Crystal & Symmetry & Functional & Remark & Formation energy referenced to the Pm-3m phases of Ca3NSb and Sr3NSb [meV per atom] \\
\hline
Sr2CaNSb & P4/mmm & DFT (PBEsol) & doubtful: the cell and its end members may not have kept one structure & 13.86 \\